{"formula": "monoclinic SnGe₂Se₃", "sg": "P2₁/m", "xc": "r²SCAN+rVV10", "hole density of states mass [m_e]": 0.45, "effective density of valence states at 300 K [per cm³]": 7.5e+18, "distance to the next valence band [eV]": 0.32}
{"formula": "monoclinic SnH₂F₂", "sg": "P2₁", "xc": "r²SCAN+rVV10", "hole density of states mass [m_e]": 2.5, "effective density of valence states at 300 K [per cm³]": 1e+20, "distance to the next valence band [eV]": 1.40}
{"formula": "orthorhombic ordered Hf₀.₅Ti₀.₅NBr", "sg": "Pmm2", "xc": "r²SCAN+rVV10", "hole density of states mass [m_e]": 1.3, "effective density of valence states at 300 K [per cm³]": 3.5e+19, "distance to the next valence band [eV]": 0.38}
{"formula": "triclinic C₄H₆Ag₂Mo₄N₆O₁₃", "sg": "P1̄", "xc": "r²SCAN+rVV10", "hole density of states mass [m_e]": 8.2, "effective density of valence states at 300 K [per cm³]": 5.9e+20, "distance to the next valence band [eV]": 0.11}
{"formula": "orthorhombic SrTl₂SiO₄", "sg": "Pmn2₁", "xc": "r²SCAN+rVV10", "hole density of states mass [m_e]": 0.80, "effective density of valence states at 300 K [per cm³]": 1.8e+19, "distance to the next valence band [eV]": 1.02}
{"formula": "orthorhombic LiNH₃Cl", "sg": "Cmc2₁", "xc": "r²SCAN+rVV10", "hole density of states mass [m_e]": 2.4, "effective density of valence states at 300 K [per cm³]": 9.5e+19, "distance to the next valence band [eV]": 0.09}
{"formula": "monoclinic C₃H₅LiO₄", "sg": "P2₁/c", "xc": "r²SCAN+rVV10", "hole density of states mass [m_e]": 8.9, "effective density of valence states at 300 K [per cm³]": 6.7e+20, "distance to the next valence band [eV]": 0.00}
{"formula": "orthorhombic SnCdBrCl₃", "sg": "Cmcm", "xc": "r²SCAN+rVV10", "hole density of states mass [m_e]": 2.6, "effective density of valence states at 300 K [per cm³]": 1.1e+20, "distance to the next valence band [eV]": 0.33}